Task: estimate the DFT-PBEsol result for the (010) surface of BaCaFeN2 [C2/m] (9.9 Å film) (remark: not the ground state).
Answer: net magnetic moment 0.39 μB per atom

Task: estimate the HISS+SOC result for the (100) face of AlIn2As2Sb [I-4m2] (film 8.6 angstroms in thickness).
Answer: calculated band gap 1.46 eV